{"formula": "InGaSeTe", "case": "ultrathin sheet, strained -1.2% along both in-plane axes", "xc": "SCAN", "direction-averaged hole mass mh (harmonic mean) [mₑ]": 0.205}